DFT results

Ta substituting for Al at the Σ3 (111)[1-10] symmetric tilt grain boundary in CsCl-type RhAl, one solute atom per 0.61 nm² by DFT-PBEsol (remark: not checked against measurements) → segregation energy from a substitutional site in bulk RhAl (negative if bound) (most stable site) -0.41 eV